Calculated properties

- CdGeN2 (Pna2_1): r2SCAN with the gap of HSE06, with independent particles film extinction coefficient at 633 nm 0.00, thin-film refractive index (n) at λ = 633 nm 2.47
- AlReGe (P4/nmm): r2SCAN+rVV10 with the gap of HSE06, with independent particles film extinction coefficient at 633 nm 0.40, thin-film refractive index (n) at λ = 633 nm 4.41
- K2Pb2Ti2O7 (P-3): r2SCAN with the gap of HSE06, with independent particles film extinction coefficient at 633 nm 0.00, thin-film refractive index (n) at λ = 633 nm 1.98
- SnTi4O10 (P-1): r2SCAN with the gap of HSE06, with independent particles film extinction coefficient at 633 nm 0.00, thin-film refractive index (n) at λ = 633 nm 2.40
- AlGeSe (R-3m): r2SCAN+rVV10 with the gap of HSE06, with independent particles film extinction coefficient at 633 nm 0.06, thin-film refractive index (n) at λ = 633 nm 3.12
- ordered Mg0.5Zn0.5O (P3m1): r2SCAN with the gap of HSE06, with independent particles film extinction coefficient at 633 nm 0.00, thin-film refractive index (n) at λ = 633 nm 1.80